Computed values

compound	space group	case	method	remark	result
Nb on Mo's site beside N on S's site in free-standing monolayer 2H-MoS2	-	-	dielectric-dependent range-separated hybrid r²SCAN	-	highest stable charge 1 e; lowest stable charge -2 e
CH<sub>3</sub>C(C)(CH<sub>3</sub>)NH<sub>2</sub>(ads) → CH<sub>3</sub>C(C)CH<sub>3</sub>(ads) + NH<sub>2</sub>(ads) on Ni(111)	-	-	harmonic transition-state theory on optB88-vdW//rev-vdW-DF2	the same calculation in rev-vdW-DF2 missed its lab check on barriers	log10 of the forward rate constant in s⁻¹ (200 °C) 2.9; log10 of the forward rate constant in s⁻¹ (300 °C) 4.8; log10 of the forward rate constant in s⁻¹ (400 °C) 6.1; log10 of the backward rate constant in s⁻¹ (300 °C, per site at unit coverages) 1.4
Ru (elemental ruthenium)	P6<sub>3</sub>/mmc, hexagonal	Cr solute atom at an Ru lattice site near the I1 SF on (0001)	PBEsol on r²SCAN geometries	not checked against measurements; this method finds another magnetic state	segregation energy (on the site nearest the fault plane, negative if bound) 0.087 eV
HfZrO<sub>4</sub> (hafnium zirconate)	Pc, monoclinic	titanium substituting for hafnium, polar orthorhombic phase, Hf and Zr in alternate (001) planes, charge +2, spin 1, about C1 symmetry, nucleus: Ti with 7 O at 1.90 to 2.21 Å, part of the defect, 2.21 Å from the atom with the most spin	r²SCAN on HSE06 geometries	not checked against measurements; a lower, rearranged state exists	quadrupole coupling eQVzz/h of ⁴⁷Ti 31.4 MHz
gas-phase reaction MnBr(CO)5 → MnBr(CO)4 + CO	-	-	a collision-limit estimate on CCSD(T)//PBE0-D3(BJ)	not checked against measurements	log10 of an upper bound on the high-pressure rate constant in s⁻¹ (200 °C) 5.3; log10 of an upper bound on the high-pressure rate constant in s⁻¹ (300 °C) 7.6; log10 of an upper bound on the high-pressure rate constant in s⁻¹ (400 °C) 9.2
bare AlN(10-10)	-	band of the Mo-O stretch of O bonded to Al and Mo (mixed with the Al-O stretch of O bonded to Al and Mo; one mode per cell) at the reacting site after the step MoO2Cl2 → MoO2Cl* + Cl*, A<sub>cell</sub> = 0.9 nm²	rev-vdW-DF2	not checked against measurements; the product may have lower forms	infrared intensity (per cell, field normal to the surface) 0.5 km/mol
MoO2(acac)2 adsorbed on Mo(110) precovered with 9.1 H per nm²	-	1.75 nm² cell, acac: acetylacetonate	rev-vdW-DF2	-	net Bader charge on the adsorbate -2.24 e; work function change on adsorption -0.88 eV; highest harmonic wavenumber of the adsorbate 3114 cm-1
clean GaP(110)	-	reaction As (adatom) + P (top layer) → As (top layer) + P (adatom) (an adatom's exchange into the top layer), 1.25 nm² cell	HSE06-D3(BJ)//r²SCAN+rVV10	not checked against measurements	reaction energy 0.45 eV
gas-phase reaction Hf(NMe2)3 → Hf(NMe2)2 + NMe2	-	-	PBE0-D3(BJ)	-	Hf-N distance to the leaving ligand in the reactant 2.024 Å; total Wiberg-Mayer bond order to the leaving ligand 1.01; relaxed force constant of the bond that breaks 302 N/m; Bader charge on the leaving ligand in the reactant -0.62 e; electronic dissociation energy to unrelaxed fragments 380 kJ/mol
Ti5CuSb3	P63/mcm	r2SCAN structure	HSE06	-	product ρλ of resistivity and mean free path (constant mean free path, along a) 31.7 ×10⁻¹⁶ Ω m²; product ρλ of resistivity and mean free path (constant mean free path, along c) 15.5 ×10⁻¹⁶ Ω m²; product ρλ of resistivity and mean free path (constant mean free path, from the conductivity's mean over directions) 23.5 ×10⁻¹⁶ Ω m²
Si	Fd-3m	Bi on Si's site at the Lomer edge dislocation, Burgers vector 1/2⟨110⟩, line along ⟨110⟩, glide plane (001), core structure: 5/7 ring, one defect per 15.4 Å of line	HSE06 on r²SCAN geometries	not checked against measurements; the crystal between the cell's cores is strongly sheared	most stable charge state (at the core, Fermi level at mid-gap) 1 e; most stable charge state (in the bulk, Fermi level at mid-gap) 1 e; transition level above the bulk valence band (+1/0, at the core) 0.67 eV
monoclinic HfO<sub>2</sub> (space group P21/c) with 75% Zr on the cation sublattice, the dopants stacked plane by plane in adjacent cation planes perpendicular to the c axis of the polar phase	-	fully relaxed Zr<sub>24</sub>Hf<sub>8</sub>O<sub>64</sub> supercell	r²SCAN+rVV10	-	monoclinic angle 99.2 degrees; volume per cation site 34.83 Å³
fluorosilicate glass (SiOF) with 7% F (modelled as Si36F8O68)	-	one Ar atom, at one cell's bottleneck, in a ring of 8 Si and 8 O atoms, centred 2.44 Å from the nearest atom of the undisturbed glass, closest contact Ar to O 2.76 Å, at the transition state	r²SCAN+rVV10	the glass is a bond-switching model	harmonic wavenumber of the guest with the glass held still (highest mode) 210 cm-1; harmonic wavenumber of the guest with the glass held still (2nd highest mode) 100 cm-1
aqueous Si(OH)<sub>3</sub>-OSi(OH)<sub>3</sub> + NH<sub>3</sub> reaction (Si–O cleavage, SiO<sub>2</sub> cluster model)	-	associative attack at 1 molar etchant, with 3 more water molecules included explicitly	ωB97M-V/SMD//B3LYP-D4	this method missed its lab check	Gibbs energy of the reactant complex relative to the separated reactants (25 °C) 12.2 kJ/mol; Gibbs energy of the first transition state relative to the separated reactants (Si-N forms, 25 °C) 43.2 kJ/mol; Gibbs energy of the intermediate relative to the separated reactants (adduct, 25 °C) 29.1 kJ/mol; Gibbs energy of the second transition state relative to the separated reactants (Si-O breaks, 25 °C) 100.2 kJ/mol; Gibbs energy of the product complex relative to the separated reactants (25 °C) 44.9 kJ/mol
intermediate minimum on the potential energy surface for the gas-phase ligand exchange CuCl + AlH<sub>3</sub> → CuH + AlH<sub>2</sub>Cl	-	off-path singlet with both the original and the newly formed bonds	ωB97M-V//ωB97X-D3(BJ)	not checked against measurements	enthalpy at 298 K relative to the separated reactants -179.8 kJ/mol
the aqueous cleavage of the Si-O bond of Si(OH)3-OSiH3 (a cluster model of SiO2) by HF with acetic acid	-	3 further explicit waters, etchant at 1 mol/L, its parts already together, associative path	r²SCAN-D4/SMD//B3LYP-D4	this method missed its lab check	Gibbs energy barrier at 25 °C (largest rise from the reactants or any minimum reached first) 39.1 kJ/mol; log10 of the Eyring rate per bond in s⁻¹ (25 °C, 1 mol/L of preassociated etchant) 5.9